First-principles data

* GeBiSbTe4 in No. 160, -1% isotropic strain within the (0001) plane: MACE-MPA-0 (machine-learned potential) ΔE vs. the undeformed cell 0.860 meV/atom, avg. in-plane stress (+ = tension) -0.441 GPa
* Sn3GeSi8 in No. 8, +2% strain along the [010] axis, no transverse cell relaxation: GGA-PBEsol ΔE vs. the undeformed cell 4.120 meV/atom, uniaxial stress (tension positive) 2.696 GPa
* elpasolite K2NaAlF6, -1% isotropic strain within the (111) plane: GGA-PBE ΔE vs. the undeformed cell 0.833 meV/atom, avg. in-plane stress (+ = tension) -0.942 GPa
* ZrMoS4, two-dimensional structure, biaxial in-plane strain ε = +2.4%: GFN1-xTB (tight binding) ΔE vs. the undeformed cell 12.12 meV/atom, average in-plane stress σ2D (+ tensile, − compressive) 2.207 N/m